First-principles data

We ran r2SCAN with a full core hole on an O atom (neighbours Zn at 1.98 Å (which has 4 O), Zn at 1.99 Å (5 O), In at 2.04 Å (4 O), Zn at 2.18 Å (4 O); 3.21 Å from the defect) at an O vacancy (charge +2; the missing O was bonded to 2 In and 1 Ga; nearest metals Ga at 1.9 Å, In at 2.4 Å, In at 2.6 Å, Ga at 3.5 Å and Ga at 3.5 Å) in a-InGaZnO4 obtained at a quenching rate of 270 K ps⁻¹ (remark: such values missed their lab check; a learned potential made the glass) and found that its O K-edge NEXAFS onset shift referenced to the same atom without the defect is -0.85 eV and its ΔE_centroid (O K-edge XAS, relative to the same atom without the defect) is -0.05 eV.